Computed values

We ran PET-OMat-S (machine-learned potential) on TiGeO4 (I-4m2) (-2% biaxial strain in the (001) plane) and found that its ΔE vs. the undeformed cell is 7.528 meV per atom and its ⟨σ_∥⟩ (tension positive) is -5.353 GPa.

We ran PET-OMat-S (machine-learned potential) on Fe2CoGe (No. 123) (+0.5% (100) biaxial strain) and found that its ΔE vs. the undeformed cell is 0.205 meV per atom and its ⟨σ_∥⟩ (tension positive) is 0.514 GPa.

When Ti2InC (P63/mmc) (+2.4% biaxial strain in the (10-10) plane) is calculated with PET-OMat-S (machine-learned potential), the ΔE vs. the undeformed cell is 13.67 meV per atom and the ⟨σ_∥⟩ (tension positive) is 5.795 GPa.

When ZnInAlS4 (I-4) (+3% biaxial strain in the (100) plane, other dimensions held) is calculated with PET-OMat-S (machine-learned potential), the ΔE vs. the undeformed cell is 10.96 meV per atom and the ⟨σ_∥⟩ (tension positive) is 2.377 GPa.

We ran MS1 on half-Heusler YPdSb (-2.4% (001) biaxial strain) and found that its ΔE vs. the undeformed cell is 15.44 meV per atom and its ⟨σ_∥⟩ (tension positive) is -4.508 GPa.

We ran DFT (PBEsol) on KBrCl2 (No. 166) ([1-100], [0001] shear strain component = +1.5%) and found that its ΔE vs. the undeformed cell is 0.008 meV per atom and its stress in shear is 0.004 GPa.

When CsCl-type RhIn (Pm-3m) (-3% biaxial strain in the (001) plane) is calculated with HSE03 (remark: doubtful), the ΔE vs. the undeformed cell is -3.255 meV per atom.

When RhPt2Zn (No. 65) (-3% (001) biaxial strain) is calculated with PET-OMat-S (machine-learned potential), the ΔE vs. the undeformed cell is 31.99 meV per atom and the ⟨σ_∥⟩ (tension positive) is -11.58 GPa.

When BaCu2GeSe4 (No. 23) (biaxially strained by +1.5% in the (001) plane, cell otherwise fixed) is calculated with DFT (PBEsol), the ΔE vs. the undeformed cell is 3.033 meV per atom and the ⟨σ_∥⟩ (tension positive) is 1.263 GPa.

When Hg4Se3Te (No. 160) (-2.4% (11-20) biaxial strain) is calculated with PET-MAD-S 1.6 (machine-learned potential), the ΔE vs. the undeformed cell is 7.164 meV per atom and the ⟨σ_∥⟩ (tension positive) is -1.552 GPa.

When MoB3 (No. 166) (+1.6% (0001) biaxial strain) is calculated with CHGNet 0.3.0 (machine-learned potential), the ΔE vs. the undeformed cell is 4.789 meV per atom and the ⟨σ_∥⟩ (tension positive) is 5.139 GPa.

We ran DFT (PBEsol) on Sn4SSe3 (R-3m) (-2.4% uniaxial strain along [1-100]) and found that its ΔE vs. the undeformed cell is 2.589 meV per atom and its stress along the uniaxial loading direction (positive for tension) is -1.328 GPa.

When Y2In2Se5S (Cm) (-4.5% uniaxial strain along [001], other dimensions held) is calculated with rVV10, the ΔE vs. the undeformed cell is 14.05 meV per atom and the stress along the uniaxial loading direction (positive for tension) is -3.541 GPa.

We ran DFT (PBEsol) on SrThBr6 (No. 148) (-2% (0001) biaxial strain) and found that its ΔE vs. the undeformed cell is 1.568 meV per atom and its ⟨σ_∥⟩ (tension positive) is -0.366 GPa.

When In4Se3S (No. 160) (+1% (0001) biaxial strain) is calculated with rVV10, the ΔE vs. the undeformed cell is 1.296 meV per atom and the ⟨σ_∥⟩ (tension positive) is 0.689 GPa.

When Cu4Zr2Se3S3 (Cm) (-1.5% biaxial strain in the (001) plane) is calculated with r2SCAN meta-GGA, the ΔE vs. the undeformed cell is 3.196 meV per atom and the ⟨σ_∥⟩ (tension positive) is -1.723 GPa.

We ran r2SCAN+D4 on MgCdZnO3 (No. 164) (under uniaxial strain of -3% in the [0001] direction) and found that its ΔE vs. the undeformed cell is 7.267 meV per atom and its stress along the uniaxial loading direction (positive for tension) is -7.181 GPa.

We ran Hartree-Fock on AgZn2GaSe4 (No. 121) (under uniaxial strain of -2.4% in the [110] direction) and found that its ΔE vs. the undeformed cell is 3.145 meV per atom and its stress along the uniaxial loading direction (positive for tension) is -1.582 GPa.

We ran r2SCAN meta-GGA on CdHgZn2Se4 (No. 8) (under uniaxial strain of -2% in the [100] direction) and found that its ΔE vs. the undeformed cell is 1.796 meV per atom and its stress along the uniaxial loading direction (positive for tension) is -1.101 GPa.

When Sc3CoIn2 (No. 123) (+1.2% (110) biaxial strain) is calculated with PET-OMat-S (machine-learned potential), the ΔE vs. the undeformed cell is 2.565 meV per atom and the ⟨σ_∥⟩ (tension positive) is 1.645 GPa.

When Ag2ZnSiSSe3 (No. 8) (-1.6% (100) biaxial strain) is calculated with PET-OMAD-S (machine-learned potential), the ΔE vs. the undeformed cell is 3.680 meV per atom and the ⟨σ_∥⟩ (tension positive) is -1.663 GPa.

We ran DFT (PBEsol) on Ga5PAs4 (I-4m2) (+0.8% biaxial strain in the (001) plane) and found that its ΔE vs. the undeformed cell is 1.033 meV per atom and its ⟨σ_∥⟩ (tension positive) is 0.926 GPa.

When Cd2HgS2Te (No. 44) (+3% (010) biaxial strain) is calculated with r2SCAN meta-GGA, the ΔE vs. the undeformed cell is 12.90 meV per atom and the ⟨σ_∥⟩ (tension positive) is 2.408 GPa.

When paraelectric BaAl2O4 (uniaxial [0001] strain of +3%, laterally clamped) is calculated with rigid-ion Morse (force field), the ΔE vs. the undeformed cell is 7.741 meV per atom and the stress along the uniaxial loading direction (positive for tension) is 5.493 GPa.

We ran vdW-DF3-opt2 on zinc-blende ZnTe ([110], [001] shear strain component = +1.5%) and found that its ΔE vs. the undeformed cell is 0.637 meV per atom and its stress in shear is 0.462 GPa.

When MnNi5 (No. 65) ([100], [010] shear strain component = +3.38%) is calculated with MACE-MPA-0 (machine-learned potential), the ΔE vs. the undeformed cell is 4.891 meV per atom and the stress in shear is 4.123 GPa.

When AcRhH6 (No. 166) (-3% (0001) biaxial strain) is calculated with PBEsol+SOC, the ΔE vs. the undeformed cell is 8.615 meV per atom and the ⟨σ_∥⟩ (tension positive) is -4.724 GPa.

We ran MACE-MPA-0 (machine-learned potential) on Ca4AsSbO (No. 107) (+1.6% (100) biaxial strain) and found that its ΔE vs. the undeformed cell is 3.703 meV per atom and its ⟨σ_∥⟩ (tension positive) is 1.466 GPa.

When AgCu5 (No. 123) (under uniaxial strain of -0.75% in the [110] direction) is calculated with DFT-LDA (remark: doubtful: the k-mesh, or the interpolation on it, may be too coarse), the ΔE vs. the undeformed cell is 0.323 meV per atom and the stress along the uniaxial loading direction (positive for tension) is -0.433 GPa.

When GaAl2N2P (P3m1) (-1.5% uniaxial strain along [11-20]) is calculated with SevenNet-l3i5 (machine-learned potential), the ΔE vs. the undeformed cell is 1.052 meV per atom and the stress along the uniaxial loading direction (positive for tension) is -1.660 GPa.

When Ba2CuAgCd2S5 (Cm) (+1.5% biaxial strain in the (001) plane) is calculated with MACE-MPA-0+D3(BJ) (machine-learned potential), the ΔE vs. the undeformed cell is 2.646 meV per atom and the ⟨σ_∥⟩ (tension positive) is 1.194 GPa.

When Sn5GeSi4C2 (No. 8) (-1% (001) biaxial strain) is calculated with HSEsol, the ΔE vs. the undeformed cell is 2.795 meV per atom and the ⟨σ_∥⟩ (tension positive) is -2.154 GPa.